DFT results

Task: estimate the AM05 result for monoclinic SnZnAu2Se4 [C2].
Answer: calculated band gap 0.0 eV

Task: estimate the DFT (PBEsol) result for B-Nb2O5 [C2/c] (-0.8% uniaxial strain along [010]).
Answer: longest distance from O to its first shell of neighbours 2.198 Å and mean transverse strain 0.222 %